When Y2FeIn (P4/mmm) is calculated with r2SCAN, the ε′(633 nm) is 7.8 and the absorptive part ε_2 of the complex permittivity for 633 nm light is 16.
We ran r2SCAN on SrTiAsF (P4/nmm) and found that its ε′(633 nm) is 11 and its absorptive part ε_2 of the complex permittivity for 633 nm light is 5.5.
We ran r2SCAN on Ti7Bi2 (P-62m) and found that its ε′(633 nm) is 2.4 and its absorptive part ε_2 of the complex permittivity for 633 nm light is 25.
We ran r2SCAN on Ta₂NbB₄ (Immm, No. 71) and found that its ε′(633 nm) is -1.7 and its absorptive part ε_2 of the complex permittivity for 633 nm light is 18.